Calculated properties

## Ba1 Cr1 Cu1 Te3 (P2₁/m)
optB88-vdW results
highest spin magnetic moment among all atomic sites: 3.385 Bohr magnetons

## Hf3Ti4N7 (I4mm), C substituting for N (site 1 of 7), 7.14% C
r2SCAN meta-GGA results
DOS near EF (about ±0.4 eV): 0.367 states/eV per atom

## V5Au (P2/m)
DFT (PBEsol) results
remark: doubtful: it relaxed to a cell whose proportions differ from the given one's by over 8%
incompressibility: 203 GPa

## Pt1 Zn3 (I4/mmm), (100) face, t_film = 3.8 Å
DFT (PBEsol) results
surface energy σ: 1.24 J/m²